{"formula": "Na4H2O2BrCl", "sg": "Pm", "xc": "r2SCAN", "average bond length from Br to its 2 closest atoms [Å]": 2.716, "average bond length from Cl to its 2 closest atoms [Å]": 2.740}
{"formula": "Cd2BrCl5", "sg": "C2", "xc": "PBEsol", "average bond length from Br to its 2 closest atoms [Å]": 2.398, "average bond length from Cl to its 2 closest atoms [Å]": 2.455}